Sr8V6O19 in C2, no. 5 / r²SCAN+U and HSE06 / electronic permittivity 4.90 / ionic permittivity 18.7 / refractive index 2.21 / birefringence 0.063 / reflectance below the gap 0.143 / electronic polarisability 57.0 Å³ per formula unit
CuGa2AsS2 in I-4m2, no. 119 / r2SCAN / electronic permittivity 9.41 / ionic permittivity 2.71 / refractive index 3.07 / birefringence 0.008 / reflectance below the gap 0.258 / electronic polarisability 21.1 Å³ per formula unit
α-Cs2CdI4 in P21/m, no. 11 / HSE06 / electronic permittivity 3.22 / refractive index 1.79 / birefringence 0.020 / reflectance below the gap 0.081 / electronic polarisability 33.7 Å³ per formula unit
Sr2CrTaO6 in Fm-3m, no. 225 / PBEsol+U (remark: has imaginary modes) / electronic permittivity 5.33 / refractive index 2.31 / birefringence 0.000 / reflectance below the gap 0.156 / electronic polarisability 17.1 Å³ per formula unit / highest polar longitudinal frequency 775 cm-1
Lu(SeO3)F in P21/m / HSE06 / electronic permittivity 2.77 / refractive index 1.67 / birefringence 0.214 / reflectance below the gap 0.062 / electronic polarisability 8.50 Å³ per formula unit
CdSe in P42/mnm, no. 136 / HSE06 / electronic permittivity 5.69 / refractive index 2.39 / birefringence 0.039 / reflectance below the gap 0.167 / electronic polarisability 8.68 Å³ per formula unit [expt.: CdSe (P63mc): electronic permittivity = 6, refractive index = 2.45, size of the birefringence = 0.019 (single crystal, positive (ne > no))]
Nd3BeCrS7 in P63, no. 173 / r²SCAN and HSE06 / electronic permittivity 6.60 / ionic permittivity 8.24 / refractive index 2.57 / birefringence 0.068 / reflectance below the gap 0.193 / electronic polarisability 40.0 Å³ per formula unit
SrYbSi4N7 in P63mc, no. 186 / r²SCAN and HSE06 / electronic permittivity 4.58 / refractive index 2.14 / birefringence 0.003 / reflectance below the gap 0.132 / electronic polarisability 19.6 Å³ per formula unit
Ba2BiFeS5 in Pnma / r²SCAN+rVV10 and HSE06 / electronic permittivity 6.20 / ionic permittivity 8.07 / refractive index 2.49 / birefringence 0.044 / reflectance below the gap 0.182 / electronic polarisability 36.0 Å³ per formula unit
Y2GeMoO8 in I-4 / HSE06 / electronic permittivity 4.11 / refractive index 2.03 / birefringence 0.071 / reflectance below the gap 0.115 / electronic polarisability 17.4 Å³ per formula unit
orthorhombic Cs2SO4 / r2SCAN / electronic permittivity 2.47 / ionic permittivity 4.20 / refractive index 1.57 / birefringence 0.006 / reflectance below the gap 0.049 / electronic polarisability 11.1 Å³ per formula unit [expt.: refractive index = 1.56 (at 589 nm)]
Lu2Si2O7 in C2/m / r2SCAN / electronic permittivity 3.10 / ionic permittivity 5.36 / refractive index 1.76 / birefringence 0.063 / reflectance below the gap 0.076 / electronic polarisability 13.6 Å³ per formula unit [expt.: Lu2Si2O7 (C2/m): refractive index = 1.74 (Ce-doped)]